First-principles data

r2SCAN with semicore states predicts that a Ga atom (bonded to 5 O at 1.90 to 2.01 Å) in indium gallium oxide (amorphous, 1 In per 2 Ga) (defect-free, quenched sample 4) (remark: such values missed their lab check; a learned potential made the glass) has a ⁷¹Ga quadrupole coupling C_Q (eQV_zz/h) of 19.5 MHz.
HSE06 on r2SCAN geometries predicts that a Ga atom (bonded to 4 O; 2.90 Å from the defect) at an O vacancy (charge 0; the missing O was bonded to 3 Ga; nearest metals Ga at 1.5 Å, Ga at 1.5 Å, Ga at 2.4 Å, Ga at 2.9 Å and Ga at 3.3 Å) in amorphous Ga-Zn oxide (Ga:Zn = 5:1) (remark: such values missed their lab check; a learned potential made the glass) has a ⁷¹Ga quadrupole coupling C_Q (eQV_zz/h) of 29.2 MHz.